DFT results

HSE06 defect energies in mass-action equilibrium predicts that CuScO2:Mg (N_Mg = 10^20.7 cm⁻³, T_growth = 1100 °C, anion share = 0.7, Cu share = 1) has a supersaturation of the dopant of 0.251 eV.
HSE06 defect energies in mass action gives InSe, doped with 10^17.8 cm⁻³ Cd, grown at 650 °C with anion share 1 a supersaturation of the dopant of 0.254 eV.
HSE (33% exact exchange) defect and phase energies in mass action predicts that ZnSe–44% ZnS solid solution with 10^17 cm⁻³ Na doping, grown at 1000 °C (anion share 1) has a supersaturation of the dopant of -0.0430 eV.
Our DFT code (r2SCAN) predicts that CuAlO2, doped with 10^19.3 cm⁻³ Mg, grown at 500 °C with anion share 0.62 and copper share 1 and 10^−1 bar of hydrogen, annealed at 410 °C (remark: hydrogen from H2 or its compound with the anion, whichever gives it the lower chemical potential) has a supersaturation of the dopant of -0.723 eV.
HSE06 defect and phase energies in mass-action equilibrium predicts that GaSe doped to 10^18.05 atoms/cm³ with cadmium and to 10^20.7 atoms/cm³ with tellurium (grown at 900 °C, anion share 1) has a supersaturation of the dopant of 0.260 eV.
VASP (PBEsol with hybrid band edges) predicts that Ga-doped 4H-SiC (N_Ga = 10^20.6 cm⁻³, T_growth = 2200 °C, anion share = 1) has a supersaturation of the dopant of 0.874 eV.
HSE (33% exact exchange) defect and phase energies with PBEsol corrections in mass action gives GaAs (dopant: Zn, doping density: 10^18.7/cm³, growth: 800 °C at anion share 0.3) a supersaturation of the dopant of -0.470 eV.